DFT results

Crystal; System; Theory; Remark; Result
amorphous HfO2 with 6.7 OH per nm², then modified (OH replaced by F: 6.7 per nm²); recoil ejection of HfF from the surface, kick along the outward normal to the group HfF as a whole, which has 2 Hf-O and 3 Hf-F bonds to the surface and whose Hf lies 1.90 Å below the highest atom, 1.19 nm² cell at 0 K; DFT-r2SCAN; "a learned potential made the glass; on a coarse k-mesh that may miss the band edges"; calculated pre-recoil slab bandgap 4.32 eV
Cu(Me-amd) + OH → Cu(CH3NC(CH3)NCH2) + H2O in the gas phase; Me-amd: N,N'-dimethylacetamidinate; ωB97X-D3(BJ); -; "entropy change of the reaction at 298 K and 1 bar -4.6 J/(mol K); ΔZPVE from reactants to products 1.9 kJ/mol"